CdCl2-type NiI2 (space group R-3m) was studied in r2SCAN+U+rVV10, with HSE06's ε∞ (remark: with the DFT code's ε∞), where its low-frequency dielectric constant equals 7.1. As measured, it has a static permittivity of 6.2 (along c, infrared reflectivity).